At the PBE0-D3(BJ) level, the gas-phase reaction Ag(hfac)(PH3) → Ag(hfac) + PH3 (hfac: hexafluoroacetylacetonato) (remark: not checked against measurements) shows a BDE at 298 K of 127.0 kJ mol⁻¹ and an entropy of reaction at 298 K and 1 bar of 125 J/(mol K).
According to r2SCAN-D4//PBE0-D3(BJ), the gas-phase reaction GeCl3(NHtBu) → GeCl3 + NHtBu (remark: not checked against measurements) has a BDE at 298 K of 299.5 kJ mol⁻¹.
According to ωB97M(2)//PBE0-D3(BJ), the gas-phase reaction PtCl4 → PtCl3 + Cl (remark: not checked against measurements; the functionals disagree widely) has a BDE at 298 K of 176.7 kJ mol⁻¹.
At the PBE0-D3(BJ) level, the gas-phase reaction Zn(thd)2 → Zn(thd) + thd (thd: 2,2,6,6-tetramethyl-3,5-heptanedionato) (remark: not checked against measurements) shows a BDE at 298 K of 415.0 kJ mol⁻¹ and an entropy of reaction at 298 K and 1 bar of 237 J/(mol K).
According to CCSD(T)//PBE0-D3(BJ), the gas-phase reaction Mo(O)Et4 → Mo(O)Et3 + Et has a BDE at 298 K of 151.7 kJ mol⁻¹.
At the r2SCAN-D4//PBE0-D3(BJ) level, the gas-phase reaction VI4 → VI3 + I shows a BDE at 298 K of 203.2 kJ mol⁻¹.
At the CCSD(T)//PBE0-D3(BJ) level, the gas-phase reaction LaH3 → LaH2 + H (remark: not checked against measurements) shows a BDE at 298 K of 289.4 kJ mol⁻¹.
According to r2SCAN-D4//PBE0-D3(BJ), the gas-phase reaction Hf(NH2)3(NMe2) → Hf(NH2)3 + NMe2 (remark: not checked against measurements; a structure keeps a stray imaginary mode) has a BDE at 298 K of 359.4 kJ mol⁻¹.